Computed values

1. HfSrN2 [R-3m, no. 166], constrained to the CaHfN2 lattice: r²SCAN mean distance to the nearest neighbour 2.280 Å, mean distance from the Sr site to its 6 nearest neighbours 2.522 Å
2. BaTeF6 [C2/m, no. 12], constrained to the SrTeF6 lattice: PBEsol mean distance to the nearest neighbour 2.132 Å, mean distance from the Ba site to its 6 nearest neighbours 2.554 Å
3. Y2MgSiO6 [I4/m, no. 87], constrained to the MgLa2SiO6 lattice: r²SCAN mean distance to the nearest neighbour 1.947 Å, mean distance from the Y site to its 12 nearest neighbours 2.712 Å
4. LaSi2Al2 [I4/mmm, no. 139], constrained to the LaGa2Al2 lattice: r²SCAN mean distance to the nearest neighbour 2.722 Å, mean distance from the Si site to its 5 nearest neighbours 2.600 Å
5. monoclinic BiBaO3 [C2/m, no. 12], (001) plane strained biaxially by +2%, remaining dimensions unchanged: r²SCAN mean distance to the nearest neighbour 2.284 Å, shortest distance from O to its first shell of neighbours 2.148 Å, longest distance from O to its first shell of neighbours 2.338 Å
6. HgZnPd2Pt8 [I4/mmm, no. 139], constrained to the Pt8Ni2ZnHg lattice: r²SCAN mean distance to the nearest neighbour 2.729 Å, mean distance from the Pd site to its 12 nearest neighbours 2.734 Å
7. MoZr2 [C2/m, no. 12], constrained to the Ti2Mo lattice: r²SCAN mean distance to the nearest neighbour 2.595 Å, mean distance from the Zr site to its 14 nearest neighbours 2.968 Å
8. Hg5S3SeTe [R3m, no. 160], constrained to the Cd5S3SeTe lattice: r²SCAN mean distance to the nearest neighbour 2.592 Å, mean distance from the Hg site to its 4 nearest neighbours 2.630 Å